First-principles data

intermetallic YIrBi (space group P31m) by r²SCAN -> average DOS within approximately ±0.4 eV of the Fermi level 0.452 states/eV per atom
TiSn$_3$S$_4$Te$_4$ (space group C2) by r²SCAN+SOC -> average DOS within approximately ±0.4 eV of the Fermi level 0.349 states/eV per atom
SrSn4 (space group C2/c), Pb substituting for Sn (11-fold site), 1 in 24 by r²SCAN -> average DOS within approximately ±0.4 eV of the Fermi level 0.448 states/eV per atom
intermetallic Ti$_3$VCo$_4$ (space group P4/mmm) by r²SCAN (remark: doubtful: the run may have ended in a false, metastable or unconverged electronic or spin state) -> average DOS within approximately ±0.4 eV of the Fermi level 0.850 states/eV per atom, spin polarisation in the vicinity of the Fermi level 19.37 %, largest single-site spin moment (m$_{max}$) 1.521 μ_B
TiNi3Si8 (space group R-3m) by MS0 -> average DOS within approximately ±0.4 eV of the Fermi level 0.359 states/eV per atom
intermetallic CaPd$_{12}$ (space group P6/mmm), Cd$_\text{Pd}$ (15-fold site), x_Cd = 2.78% by r²SCAN -> average DOS within approximately ±0.4 eV of the Fermi level 1.253 states/eV per atom
Co (space group Fm-3m), Be substituting for Co, 1 in 27 by PBEsol -> average DOS within approximately ±0.4 eV of the Fermi level 1.123 states/eV per atom, spin polarisation in the vicinity of the Fermi level -57.06 %, total spin moment m$_s$ of the cell 40.68 μ_B, largest single-site spin moment (m$_{max}$) 1.619 μ_B
iron manganese sulfide FeMn$_2$S$_4$ (space group Cm), neutral V$_\text{Fe}$, 28-atom simulation cell by HSE06 -> average DOS within approximately ±0.4 eV of the Fermi level 0.133 states/eV per atom, spin polarisation in the vicinity of the Fermi level 3.65 %, total spin moment m$_s$ of the cell 1.979 μ_B, largest single-site spin moment (m$_{max}$) 4.017 μ_B
titanium gallium arsenide Ti$_{10}$Ga$_3$As$_3$ (space group P$\bar{6}$2m) by r²SCAN+SOC -> average DOS within approximately ±0.4 eV of the Fermi level 0.688 states/eV per atom
CrB-type yttrium monosilicide (space group Cmcm) by BLYP -> average DOS within approximately ±0.4 eV of the Fermi level 0.574 states/eV per atom
intermetallic MgScAu$_2$ (space group Fm$\bar{3}$m), neutral Mg$_\text{Au}$, 64-atom simulation cell by r²SCAN+SOC -> average DOS within approximately ±0.4 eV of the Fermi level 0.484 states/eV per atom
rock-salt scandium monosulfide (space group Fm$\bar{3}$m) by HSE12s -> average DOS within approximately ±0.4 eV of the Fermi level 0.438 states/eV per atom
Sc2AgGa (space group P4/mmm) by PBEsol -> average DOS within approximately ±0.4 eV of the Fermi level 0.763 states/eV per atom
Pd3In7 (space group Im-3m), Cd substituting for In (4-fold site), 1 in 28 by r²SCAN-L (remark: doubtful) -> average DOS within approximately ±0.4 eV of the Fermi level 0.263 states/eV per atom
magnesium antimonide Mg$_{15}$Sb (space group P$\bar{6}$m2), neutral V$_\text{Mg}$ (site 2 of 5), 48-atom simulation cell by LDA -> average DOS within approximately ±0.4 eV of the Fermi level 0.420 states/eV per atom
In$_3$SbSe$_2$ (space group I4/mmm) by SOGGA (remark: doubtful) -> average DOS within approximately ±0.4 eV of the Fermi level 0.306 states/eV per atom
HfZr3Bi4 (space group Pmmn), Mg substituting for Bi (site 1 of 3), 1 in 16 by PBEsol -> average DOS within approximately ±0.4 eV of the Fermi level 0.618 states/eV per atom
D022 NbPd$_3$ (space group I4/mmm), Pt$_\text{Pd}$ (site 1 of 2), 1 of 27 replaced by HSE06 -> average DOS within approximately ±0.4 eV of the Fermi level 0.355 states/eV per atom
gold bismuth arsenide AuBi$_2$As (space group R3m) by LDA -> average DOS within approximately ±0.4 eV of the Fermi level 0.435 states/eV per atom
gadolinium tin oxide GdSnO (space group P4/nmm) by HISS (remark: doubtful) -> average DOS within approximately ±0.4 eV of the Fermi level 0.170 states/eV per atom
intermetallic Ir$_4$Ni (space group C2/m) by PBEsol -> average DOS within approximately ±0.4 eV of the Fermi level 1.159 states/eV per atom
intermetallic ScCu$_5$Ga$_7$ (space group C2) by LDA -> average DOS within approximately ±0.4 eV of the Fermi level 0.272 states/eV per atom
rhodium silicide Rh$_2$Si (space group Pnma), Ga$_\text{Si}$, 1 of 8 replaced by SG4 -> average DOS within approximately ±0.4 eV of the Fermi level 0.682 states/eV per atom
tantalum tungsten sulfide TaWS$_4$ (space group R3m), Bi$_\text{S}$ (site 4 of 4), 1 of 16 replaced by HSE06+D3(BJ) -> average DOS within approximately ±0.4 eV of the Fermi level 0.165 states/eV per atom
La5Cu2Bi (space group I4/mcm), Ba substituting for La (12-fold site), 1 in 20 by HSE06 (remark: doubtful: the cells may differ in a second way, such as a distortion that only some of them made, so their differences needn't come from the stated change) -> average DOS within approximately ±0.4 eV of the Fermi level 0.854 states/eV per atom
USbS (space group P4/nmm), Pu$_\text{U}$, 1 of 8 replaced by PBEsol -> average DOS within approximately ±0.4 eV of the Fermi level 1.772 states/eV per atom, spin polarisation in the vicinity of the Fermi level 78.54 %, total spin moment m$_s$ of the cell 22.47 μ_B, largest single-site spin moment (m$_{max}$) 4.779 μ_B
lanthanum nickel oxide LaNiO$_3$ (space group Imma), Zn$_\text{Ni}$, 1 of 8 replaced by r²SCAN -> average DOS within approximately ±0.4 eV of the Fermi level 0.069 states/eV per atom, spin polarisation in the vicinity of the Fermi level 76.64 %, largest single-site spin moment (m$_{max}$) 1.348 μ_B
intermetallic In$_{13}$Bi$_3$ (space group Amm2), neutral V$_\text{Bi}$ (next to 2 Bi and 10 In), 32-atom simulation cell by PBEsol -> average DOS within approximately ±0.4 eV of the Fermi level 0.470 states/eV per atom
titanium copper germanide Ti$_3$Cu$_4$Ge$_2$ (space group P31m), neutral Cu$_\text{Ti}$, 27-atom simulation cell by r²SCAN -> average DOS within approximately ±0.4 eV of the Fermi level 0.521 states/eV per atom
intermetallic Pd$_4$CuNiIn$_6$ (space group I4/mmm) by PBEsol -> average DOS within approximately ±0.4 eV of the Fermi level 0.309 states/eV per atom, G$_{Hill}$ 33.78 GPa, aggregate Young's modulus Y (VRH) 93.32 GPa, highest phonon frequency at q = 0 for the cell used in the calculation 174.6 cm⁻¹, energy of mixing ΔE$_{mix}$ (reference states: Pd$_2$CuIn$_3$ and Pd$_2$NiIn$_3$, both in space group P4/mmm) -0.912 meV per atom, ν (Hill average) 0.382
intermetallic MgZr$_9$In$_2$ (space group P4/mmm), neutral H$_\text{i}$, 24-atom simulation cell by PBEsol -> average DOS within approximately ±0.4 eV of the Fermi level 0.894 states/eV per atom
intermetallic Zr$_2$Pd$_9$Cu (space group P4/mmm), neutral V$_\text{Pd}$ (site 4 of 4), 24-atom simulation cell by HSE12 -> average DOS within approximately ±0.4 eV of the Fermi level 0.286 states/eV per atom